Calculated properties

When FeGeTe3 [Pm] is calculated with r²SCAN+rVV10, the maximum on-site magnetic moment is 2.97 μ_B, the spontaneous magnetization is 0.00 T, the modulus of the electron spin polarization P(EF) is 1 % and the energy of the lowest non-ferromagnetic order relative to the ferromagnetic state is -109 meV per magnetic atom. When Al₂Cd₄Li₅S₁₂V [P-4] is calculated with DFT-r2SCAN, the density is 3.09 g cm⁻³ and the cohesive energy per atom is 3.61 eV/atom. When FeS (ferrous sulfide) [I-4m2] is calculated with DFT-r2SCAN, the E_f is -0.50 eV/atom. Experiment gives FeS (α, P-62c) a formation enthalpy of -95.4 kJ/mol (298 K). We ran DFT-r2SCAN on Li₅NbO₄ [Pmmn] and found that its E_f is -1.90 eV/atom.